{"formula": "cubic CaTiO₃ (calcium titanate)", "sg": "#221", "case": "fixed PbTiO₃ cell", "experiment": "unstrained CaTiO3 (orthorhombic perovskite, Pnma): smallest direct gap 3.5 eV (Gamma-Gamma, approximate)", "xc": "B3LYP", "calculated smallest direct gap [eV]": 4.102}